Calculated properties

Within LDA, Cs2SnZn2Te4 (C2/m) is found to have an energy of formation of -0.7 eV per atom. LaZnGa (Ima2, No. 46) (constrained to the LaZnAl lattice) was studied in HISS, where its calculated band gap equals 0.0 eV. VPd2Au (P4/mmm) (-0.75% uniaxial strain along [100]) was studied in HSE06, where its lowest optical phonon at the zone centre (negative if imaginary) equals 71.97 cm⁻¹. SrCuTeF (P4/nmm) (+2.4% uniaxial strain along [100], other dimensions held) was studied in PBEsol (remark: doubtful), where its mean electronic relative permittivity equals 6.950 and its long-wavelength refractive index (mean over directions) equals 2.636.